Crystal, Symmetry, Method, Result
ordered Rb0.5K0.5MgP, P4mm, HSE, theoretical band gap 2.43 eV
InGa3Se4, P63mc, r²SCAN+rVV10, mean Bader effective charge QB of In 0.78 e; mean Bader effective charge QB of Ga 0.72 e; mean Bader effective charge QB of Se -0.74 e
In3Ti7, C2/m, r²SCAN, plasma frequency 1.58 eV; √⟨v_F²⟩ 1.74 ×10⁵ m/s; ρλ 35.8 ×10⁻¹⁶ Ω m²; minimum plasma frequency 1.36 eV; largest principal plasma frequency 1.77 eV; resistivity scaling figure of merit ρλ for the best axis 29.1 ×10⁻¹⁶ Ω m²
Ir2RuCr, Pmm2, r²SCAN, mean Bader effective charge QB of Cr 0.99 e; mean Bader effective charge QB of Ru 0.15 e; mean Bader effective charge QB of Ir -0.57 e
C4H12Cu3N20, P-1, r²SCAN+rVV10 shifted to the HSE06 gap, RI (long-wavelength limit) 1.93; electronic contribution to the dielectric constant 3.73; index of refraction at 589 nm 2.04; double refraction at long wavelengths 0.467; birefringence at 589 nm 0.547; lowest photon energy with direct absorption coefficient α_dir ≥ 1 μm⁻¹ 2.55 eV
Au5Ag2Sb, Cmmm, r²SCAN, atomic volume 18.4 Å³ per atom
SnGaPd2Ba, P4/nmm, r²SCAN, real relative permittivity (n² − k²) at 633 nm -8.9; ε″(633 nm) 11
ZnIrRhHf, F-43m, r²SCAN, Fermi-level DOS including spin-orbit effects 0.12 per eV per atom; cohesive energy per atom with spin-orbit coupling (SOC) 5.64 eV atom⁻¹